PBEsol on rescaled r2SCAN geometries predicts that a freestanding 1.8-nm-thick (110)-oriented thin film of TiN (titanium(III) nitride) (space group Fm-3m, No. 225) (12 monolayers, 300 K, transport along [001]) (remark: not checked against measurements; functionals differ widely on its moments) has a Sharvin conductance per unit width of 23.7 G₀/nm, a ballistic conductance per unit area of 1.03 ×10¹⁵ S/m², a specific ballistic conductance (G/A) divided by its bulk value of 0.908 and a (σ/τ)/(σ/τ)_bulk at equal constant τ of 0.740.
harmonic transition-state theory on optB88-vdW//rev-vdW-DF2 predicts that the reaction CCHCHCHC* → CHCHCHC* + C* on Si-terminated hexagonal MoSi2(10-11) (remark: the same calculation in rev-vdW-DF2 missed its lab check on barriers; the saddle has no imaginary mode on a rigid slab; the surface itself rearranges; the barrier may be too low, as DFT didn't follow the whole path) has a 200 °C forward rate constant, log10(k/s⁻¹) of -4.6, a 300 °C forward rate constant, log10(k/s⁻¹) of -1.6, a 400 °C forward rate constant, log10(k/s⁻¹) of 0.5 and a log10 of the site-normalized backward rate constant in s⁻¹ at unit coverages, 300 °C of 1.6.
r2SCAN predicts that a Ga atom (bonded to 4 O at 1.82 to 1.93 Å) in amorphous InGaZnO4 (cooled at 3 K/ps) (defect-free, quenched sample 2) (remark: such values missed their lab check; a learned potential made the glass) has a C_Q (e²qQ/h) of ⁷¹Ga of 15.6 MHz and a η (EFG) of 0.48.
HSE06 on r2SCAN+rVV10 geometries predicts that α-PbO₂-type TiO₂ co-doped with 1 Pb on Ti sites and 2 F on O sites in 8 formula units (lowest-energy configuration found, zero stress, space group P1) (remark: not checked against measurements; the α-PbO2-type cell is partly reconstructed; functionals give different forms of the α-PbO2-type cell; the α-PbO2-type cell's phonons weren't tested) has a theoretical E_gap of 3.01 eV.